Compound, Space group, Case, Theory, Result, observed
Ti9O, C2/m, -, PBE, crystal density 4.70 g/cm3; E_hull (compound itself excluded from the hull) 14 meV atom⁻¹; cohesive energy 5.63 eV atom⁻¹; DOS at the Fermi level 0.77 per eV per atom, -
K2FeCl5, C2/c, -, r2SCAN+rVV10, crystal density 2.42 g/cm3; E_hull (compound itself excluded from the hull) 78 meV atom⁻¹; cohesive energy 3.35 eV atom⁻¹, -
LiFe2SbO6, Pmn21, -, r2SCAN+U, crystal density 5.21 g/cm3; E_hull (compound itself excluded from the hull) 11 meV atom⁻¹, -
molybdenum mononitride, P63mc, NSP calculation, r2SCAN, crystal density 8.45 g/cm3; cohesive energy 5.59 eV atom⁻¹; DOS at the Fermi level 0.351 per eV per atom, MoN (hexagonal): density = 9.2 g/cm³ (298 K)
NaCo2CrS4, R-3m, -, r2SCAN, crystal density 3.71 g/cm3; E_hull (compound itself excluded from the hull) 36 meV atom⁻¹; cohesive energy 4.08 eV atom⁻¹, -
Ti2ReB3, Cmcm, -, r2SCAN, crystal density 8.68 g/cm3; E_hull (compound itself excluded from the hull) 74 meV atom⁻¹; cohesive energy 6.78 eV atom⁻¹; DOS at the Fermi level 0.24 per eV per atom, -
filled skutterudite CeFe4P12, Im-3, -, r2SCAN, crystal density 5.22 g/cm3; E_hull (compound itself excluded from the hull) -41 meV atom⁻¹; cohesive energy 4.32 eV atom⁻¹, -
RhIrSi2, P21/m, NSP calculation, r2SCAN, crystal density 10.52 g/cm3; cohesive energy 6.27 eV atom⁻¹; DOS at the Fermi level 0.345 per eV per atom, -
SrCa2Ag2, Cmmm, -, r2SCAN, crystal density 3.92 g/cm3; E_hull (compound itself excluded from the hull) 17 meV atom⁻¹; cohesive energy 2.58 eV atom⁻¹; DOS at the Fermi level 0.72 per eV per atom, -
diarsenic trioxide, Fdd2, -, r2SCAN+rVV10, crystal density 4.11 g/cm3; E_hull (compound itself excluded from the hull) 35 meV atom⁻¹; cohesive energy 4.20 eV atom⁻¹, "As2O3 (arsenolite (cubic), Fd-3m): density = 3.874 g/cm³ (273 K); As2O3 (phase not stated): cohesive energy = 4.16 eV per atom (heats of formation)"
CsPbLuF6, I4mm, -, PBE, crystal density 5.64 g/cm3; E_hull (compound itself excluded from the hull) 43 meV atom⁻¹; cohesive energy 4.82 eV atom⁻¹, -
CuMnF4, P2/c, -, r2SCAN+U, crystal density 4.44 g/cm3; E_hull (compound itself excluded from the hull) 22 meV atom⁻¹, -
Bi2Ge2S5, P-3m1, -, PBE, crystal density 5.23 g/cm3; E_hull (compound itself excluded from the hull) 37 meV atom⁻¹; cohesive energy 3.37 eV atom⁻¹, -
NbNiP, Pnma, -, r2SCAN, crystal density 7.86 g/cm3; E_hull (compound itself excluded from the hull) -37 meV atom⁻¹; cohesive energy 5.74 eV atom⁻¹; DOS at the Fermi level 0.17 per eV per atom, -
CaCdSn, P-62m, -, r2SCAN, crystal density 5.67 g/cm3; E_hull (compound itself excluded from the hull) 14 meV atom⁻¹; cohesive energy 2.72 eV atom⁻¹; DOS at the Fermi level 0.11 per eV per atom, -
KFeO2, P41212, -, r2SCAN+U, crystal density 3.26 g/cm3; E_hull (compound itself excluded from the hull) 6 meV atom⁻¹, -